Calculated properties

a-InGaZnO4 at a low density of 5.53 g/cm³, H atom (neighbours Zn at 1.61 Å (which has 3 O), Zn at 1.71 Å (4 O); nearest O at 2.34 and 2.73 Å) at interstitial H (charge -1; as H on metal; nearest metals Zn at 1.6 Å, Zn at 1.7 Å, Zn at 2.9 Å, Zn at 3.1 Å and In at 3.3 Å)
functional: LAK on r2SCAN geometries
remark: such values missed their lab check, which had only other elements; a learned potential made the glass; usually not the lowest form at this charge
C_Q (e²qQ/h) of ²H: 0.066 MHz
EFG tensor asymmetry: 0.55